First-principles data

Si on C's site near the interface of nitrided SiO2 on the polar faces of 4H-SiC (0.7 Å into the 4H-SiC from interface 1, the Si face, (0001), of 4H-SiC against nitrided SiO2, at a site bonded to 4 Si) was studied in HSE06 (remark: one site in one model; includes a wider rearrangement of the stack; this method missed its lab check), where its optical transition level for charge +2 → +1 above EV of 4H-SiC equals 1.04 eV, its Franck-Condon shift in the final state of the +2 → +1 charge transition equals 1.02 eV and its ΔQ = (Σ mi ΔR_i²)^½ between charge states +2 and +1 equals 3.2 amu^½ Å.